Computed values

formula & space group & system & theory & change in volume [%] \\
\hline
hexagonal CoCuIn2 & P-6m2 & 3 GPa & PBEsol & -2.830 \\
tetragonal BiO2 (bismuth dioxide) & P42/mnm & 2 GPa & r2SCAN & -1.410 \\
tetragonal F4HgRb2 & I4/mmm & 1 GPa & r2SCAN & -2.356 \\
tetragonal ordered Zr0.5Hf0.5O2 & P4/mmm & 5 GPa & PBEsol & -1.835 \\
tetragonal HfO6SnSr2 & P4/mmm & 9 GPa & LDA & -4.379 \\
trigonal HfS5Se5V4 & P3m1 & 2 GPa & PBE+D3(BJ) & -4.582 \\
tetragonal ordered AlP0.5Sb0.5 & P4/mmm & 3 GPa & PBEsol & -3.374 \\
rhombohedral MoN2Ru & R-3m & 2 GPa & r2SCAN & -0.587 \\
NbW2MoS8 & P3m1 & at 1 GPa & PBE+D3(BJ) & -1.769 \\
trigonal LaYO3 (lanthanum yttrium oxide) & P3m1 & 2.5 GPa & PBEsol & -1.858 \\
tetragonal Ga4LaPt4Y & P4mm & 16 GPa & PBEsol & -8.819 \\
tetragonal ordered Mg1.5Cd1.5Sb2 & P-42m & 6 GPa & PBEsol & -10.46 \\